Computed values

Calculations on monoclinic NbSe2Br2 (space group C2/m) with r2SCAN+D3(BJ)-ATM (remark: doubtful) yield an average electron effective mass of 0.57 mₑ.